YSc4GaN6 [Cm]; LDA (remark: doubtful: it includes the strain energy of another functional's geometry); E_form: -1.86 eV per atom
InGaAlP3 [#156], +4.5% shear strain between [0001] and [11-20]; GW (G₀W₀@PBE); computed E_gap: 1.58 eV
TaWN2 [#164]; GGA-PBE; E_form: -0.56 eV per atom
Ti2ZrMoSi4 [Pm], -2% uniaxial strain along [001]; WC (remark: doubtful: the cell may not be fully relaxed); D(E) averaged from about 0.2 eV below to about 0.2 eV above EF: 0.595 states/eV per atom
ordered W0.5Mo0.5SSe [#164], +1% uniaxial strain along [1-100], other dimensions held; GFN1-xTB (tight binding) (remark: doubtful: it relaxed to a cell whose proportions differ from the given one's by over 8%); mh* (harmonic average over directions): 0.952 m_e; E_strain: 0.920 meV atom⁻¹; uniaxial stress (tension positive): 1.584 GPa
FeCoB [#69]; GGA-PBEsol; d_max from Fe to its first coordination shell: 2.656 Å
SiO2 [Pccn]; GGA-PBEsol (remark: doubtful); mh* (harmonic average over directions): 2.297 m_e
NbWMo2S8 [#25]; r²SCAN; D(E) averaged from about 0.4 eV below to about 0.4 eV above EF: 0.218 states/eV per atom